DFT results

At the r²SCAN+rVV10 level, an SnS-type monolayer of GeSe (at +2% strain along the armchair axis with the other axis held, uniform polarization reversal at fixed lattice, at the transition state) (remark: not checked against measurements) shows a smallest Ge-Se separation for Ge atoms having 5 neighbors of 2.47 angstrom and a maximum Ge-Se distance for Ge with 5 neighbors of 3.47 angstrom.